Computed values

## Mg2AlNbO6 in R32
r²SCAN results
E_f: -3.01 eV per atom

## KSbF6 (potassium hexafluoroantimonate) in Ccce, No. 68
HSE results
calculated minimum direct band gap: 7.79 eV

## PrMn2SiC in Cmcm, No. 63
GGA-PBE results
ρ_calc: 6.56 g/cm³
decomposition energy (negative if stable): -33 meV atom⁻¹
DOS at the Fermi level: 0.57 per eV per atom

## MnNbCl6 in R-3, No. 148
r2SCAN+U+rVV10 results
remark: the magnetic order is undecided
net magnetization: 0.00 μ_B/atom